Calculated properties

crystal, symmetry, case, theory, result
Au2Nb3, I4/mmm, -1% biaxial strain in the (001) plane, SCAN, N(E) within ~0.2 eV of E_F 0.665 states/eV per atom
La2BaO4, Cmcm, -0.75% uniaxial strain along [100], hybrid DFT (HSE06), computed E_gap 3.8 eV
Bi2CdS4, R-3m, -, SCAN0, computed E_g (direct) 2.470 eV
Co2Ru5, C2/m, spins parallel, DFT (PBEsol), N(E) within ~0.4 eV of E_F 1.178 states/eV per atom; spin polarisation near the Fermi level -17.18 %; maximum spin magnetic moment on a single atom 1.519 Bohr magnetons